DFT results

formula  system  theory  result
gaseous Sn(OMe)4⁻  doublet, anion of: tetramethoxotin  ωB97X-D3(BJ)  shortest central atom–ligand distance d(Sn–O) 2.012 angstrom; longest centre–ligand distance r<sub>max</sub>(Sn–O) 2.088 angstrom; minimum bond angle θ(O–Sn–O) 92 degrees; widest angle at tin between two Sn–O bonds 172 degrees
gaseous Sn(OH)4⁻  doublet, anion of: tetrahydroxotin  ωB97X-D3(BJ)  shortest central atom–ligand distance d(Sn–O) 2.022 angstrom; longest centre–ligand distance r<sub>max</sub>(Sn–O) 2.087 angstrom; minimum bond angle θ(O–Sn–O) 89 degrees; widest angle at tin between two Sn–O bonds 180 degrees
gaseous Sn(dmamp)2  dmamp: 1-dimethylamino-2-methyl-2-propoxo  PBE0-D3(BJ)  shortest Sn-O bond in the coordination sphere of the central atom 2.042 angstrom; largest Sn-O separation between central Sn and a ligand O 2.060 angstrom; shortest Sn-N bond in the coordination sphere of the central atom 2.457 angstrom; largest Sn-N separation between central Sn and a ligand N 2.575 angstrom; intrinsic atomic orbital charge on the central Sn 0.78 e; atoms-in-molecules (AIM) charge of the central Sn atom 1.29 e
gaseous [Sn(OEt)4]2  -  PBE0-D3(BJ)  shortest Sn-O bond in the coordination sphere of the central atom 1.954 angstrom; largest Sn-O separation between central Sn and a ligand O 2.163 angstrom; intrinsic atomic orbital charge on the central Sn 1.79 e; atoms-in-molecules (AIM) charge of the central Sn atom 2.52 e; central atom–central atom distance 3.432 angstrom
gaseous Sn(OtBu)2  -  PBE0-D3(BJ)  shortest Sn-O bond in the coordination sphere of the central atom 1.964 angstrom; largest Sn-O separation between central Sn and a ligand O 1.991 angstrom; intrinsic atomic orbital charge on the central Sn 0.92 e; atoms-in-molecules (AIM) charge of the central Sn atom 1.30 e
gaseous Sn(OH)(acac)⁺  doublet, cation of: (acetylacetonato)(hydroxo)tin  ωB97X-D3(BJ)  shortest central atom–ligand distance d(Sn–O) 1.983 angstrom; longest centre–ligand distance r<sub>max</sub>(Sn–O) 2.264 angstrom; minimum bond angle θ(O–Sn–O) 77 degrees; widest angle at tin between two Sn–O bonds 82 degrees
gaseous SnO2⁺  doublet, cation of: tin dioxide  ωB97X-D3(BJ)  shortest central atom–ligand distance d(Sn–O) 1.769 angstrom; longest centre–ligand distance r<sub>max</sub>(Sn–O) 1.914 angstrom; θ(O–Sn–O) 180 degrees